Simulation summary

With HISS, we obtain for a vacancy of O next to a vacancy of Zr in HfZrO4 in Pc (on the O site with 1 Hf + 2 Zr neighbours at a mean 2.11 Å, net spin 1 μB at charge -1 and 0 μB at charge -2) (remark: one charge is never the lowest (negative U); such values missed their lab check) an E_rel (q = -1, from the q = -2 geometry) of 1.51 eV, a S_HR in charge state -1, from the geometry of charge state -2 of 45, an effective phonon energy at charge -1, -1/-2 configuration coordinate of 29 meV, an E_rel (q = -2, from the q = -1 geometry) of 1.63 eV, a S_HR in charge state -2, from the geometry of charge state -1 of 47 and an effective phonon energy at charge -2, -1/-2 configuration coordinate of 31 meV.

With hybrid DFT (HSE06), we obtain for Al on Si's site next to Al on Si's site in 4H-SiC in P63mc (4H polytype, charge 0, spin 1, on the quasi-cubic site of Si and the quasi-cubic site of Si, about Cs symmetry, nucleus: Si with 4 C at 1.83 to 1.90 Å, 1.83 Å from the atom with the most spin) (remark: the ground state is unsure; probably depends on the cell's size; the isotropic part lacks core polarization) a weakest principal silicon-29 hyperfine coupling of 14.5 MHz, a ²⁹Si principal hyperfine coupling constant (intermediate in magnitude) of 14.9 MHz and a silicon-29 hyperfine interaction along the principal axis of strongest coupling of 15.0 MHz.

With r²SCAN-D4/SMD//B3LYP-D4, we obtain for Si–N bond cleavage in Si(NH2)3-NH2 (silicon nitride cluster model) via acid hydrolysis with aqueous H3O⁺ (no extra explicit H2O, [etchant] = 1 M, associative mechanism) (remark: this method missed its lab check; with so few waters the barrier may be far off; ωB97M-V's Si-N barriers are far below those from measured etch rates) a Gibbs free energy of activation ΔG‡ at 25 °C for the greatest climb from the reactants or any previously reached minimum of 53.8 kJ mol⁻¹ and a log10 of the Eyring rate constant per bond (s⁻¹) at 25 °C and 1 M etchant of 3.4.

With rev-vdW-DF2//r²SCAN+rVV10, we obtain for the etch reaction GeO2(s) + 4 HCOOH(g) → Ge(HCOO)4(g) + 2 H2O(g) of bulk GeO2 crystal in P42/mnm (remark: only r2SCAN+rVV10 has a lab check's verdict) an overall reaction energy per removed atom of 0.83 eV.